First-principles data

Calculations on the neutral point defect V_{Sn} (13-fold site) in monoclinic Ca2Au3Sn2 in C2/m, monoclinic (42-atom cell, from the pure elements) with HSE06 hybrid DFT (remark: doubtful: it includes the strain energy of another functional's geometry) yield a formation energy of 1.37 eV.

Calculations on the neutral point defect V_{Ti} in rhombohedral Hf2Ti2C3N in R-3m, rhombohedral (32-atom cell, from the pure elements) with PET-OMAD-S (machine-learned potential) yield a formation energy of 7.33 eV.

With r2SCAN+rVV10, we obtain for the neutral point defect V_{Se} (next to 2 Cr, 1 Cu and 1 Sb) in rhombohedral Cu2Cr3SbSe8 in R-3m, rhombohedral (28-atom cell, from the pure elements) (remark: doubtful: it includes the strain energy of another functional's geometry) a formation energy of 2.20 eV.

With r2SCAN+D3(BJ), we obtain for the neutral point defect B_{i} in rhombohedral Ca3Pd2 in R-3, rhombohedral (30-atom cell, Pd-rich) (remark: doubtful: it includes the strain energy of another functional's geometry) a formation energy of 1.20 eV.

Calculations on a neutral Te-on-As antisite in Sc8As3Te4S in R-3m (32-atom cell, from the pure elements) with PET-MAD-S 1.6 (machine-learned potential) yield a formation energy of 0.85 eV.

With HSE06 hybrid DFT, we obtain for the neutral point defect V_{S} in triclinic ScSeS in P-1, triclinic (36-atom cell, from the pure elements) (remark: doubtful: it includes the strain energy of another functional's geometry) a formation energy of 2.92 eV.

Calculations on the neutral point defect K_{i} in rhombohedral KNa2BiBr6 in R3, rhombohedral (30-atom cell, from the pure elements) with DFT-LDA (remark: doubtful: it includes the strain energy of another functional's geometry) yield a formation energy of -0.92 eV.

With HSE06 hybrid DFT, we obtain for the neutral point defect V_{Sc} (site 1 of 3) in monoclinic Sc3ZrO6 in P2_1/m, monoclinic (40-atom cell, from the pure elements) (remark: doubtful: it includes the strain energy of another functional's geometry) a formation energy of 3.33 eV.

With r2SCAN+rVV10, we obtain for the neutral point defect V_{Ru} in cubic Ti2RuRh in Fm-3m, cubic (32-atom cell, from the pure elements) a formation energy of 1.99 eV.

With r2SCAN meta-GGA, we obtain for the neutral point defect S_{Te} in trigonal VSnS3Te in P3m1, trigonal (24-atom cell, from the pure elements) (remark: doubtful: it includes the strain energy of another functional's geometry) a formation energy of -0.68 eV.

With DFT (PBEsol), we obtain for the neutral point defect V_{Ag} in monoclinic AgAu3Sn in C2/c, monoclinic (30-atom cell, from the pure elements) a formation energy of 0.42 eV.

Calculations on the neutral point defect V_{Si} (site 1 of 2) in monoclinic CsSiTe3 in Cc, monoclinic (40-atom cell, from the pure elements) with r2SCAN meta-GGA yield a formation energy of 1.35 eV.